Computed values

Calculations on tetragonal Ta₄FeSi (P4/mcc, #124) with r²SCAN yield a D(EF) of 0.69 per eV per atom.

Calculations on orthorhombic LaPdZn₂ (Cmcm, #63) with r²SCAN yield a D(EF) of 0.45 per eV per atom.

Calculations on trigonal Sn₃Te₂Se (P3̄m1, #164) with r2SCAN+rVV10 yield a D(EF) of 0.005 per eV per atom.

Calculations on orthorhombic La₂MgGaSe₅ (Cmc2₁, #36) with r2SCAN+rVV10 yield a D(EF) of 0.22 per eV per atom.

Calculations on orthorhombic ScPt₂Ga (Cmcm, #63) with r²SCAN yield a D(EF) of 0.47 per eV per atom.

With r²SCAN, we obtain for tetragonal Y₂ScZnN (P4/mmm, #123) a D(EF) of 0.75 per eV per atom.

Calculations on cubic PdAsSe (P2₁3, #198) with r²SCAN yield a D(EF) of 0.52 per eV per atom.

Calculations on Sc2ZrAg (P4/mmm) with r²SCAN yield a D(EF) of 1.00 per eV per atom.